Calculations on a surface In atom (bonded to 3 P, and to N of the adsorbate; 0.5 Å below the adsorbate-free surface's top heavy atom) beside intact adsorbed NH3 on bare InP(110) (coverage 0.68 per nm²) with r2SCAN on r2SCAN+rVV10 geometries yield a ground-state q_Bader(In) of 1.00 e and a Bader charge of In with the core hole (hole charge included) of 1.16 e.
Calculations on an O atom (neighbours In at 2.12 Å (which has 6 O), In at 2.15 Å (6 O), In at 2.15 Å (6 O), In at 2.49 Å (6 O)) in amorphous mixed oxide of indium, gallium and zinc in the atomic proportions 10:1:1 (defect-free quenched configuration #6, spectral broadening 1 eV, measured ZnO peak used as the energy calibration standard) with r2SCAN with half a core hole (remark: not checked against measurements; a learned potential made the glass) yield an oxygen K-edge photoabsorption cross section at peak 1 of 2 of 0.94 Mb and a peak absorption cross section at the oxygen K edge (2nd peak out of 2) of 0.95 Mb.
Calculations on the reaction N2H4* → NH2NH* + H* on Rh(111) precovered with 1.9 (EtCp) per nm² (1.57 nm² cell) with harmonic transition-state theory on r2SCAN+rVV10//rev-vdW-DF2 (remark: the same calculation in rev-vdW-DF2 missed its lab check on clean surfaces' barriers; any barrier to entering the layer is left out; the slab's lower magnetic state isn't used) yield a log10 of the probability of reaction per impinging gas molecule at 300 °C, provided the layer does not block it of -0.1.
Calculations on Li on Zn's site in MgZnSe2 (P-4m2) (an ordered alloy, in the growth that favours it most, with chemical potentials relative to the elements of -2.1 eV for Li and -1.59 eV for Zn) with r2SCAN+rVV10 with HSE06 band edges + a polaron self-interaction correction (remark: not checked against measurements) yield an E_form at the VBM (q = 0) of 1.10 eV.